{"compound": "C substituting for Si at the (111) twin boundary in MnP-type NiSi", "system": "one solute atom per 1.14 nm²", "method": "RPBE", "remark": "not checked against measurements", "solute segregation energy to the energetically preferred site from a substitutional site in bulk NiSi (negative if bound) [eV]": -1.06}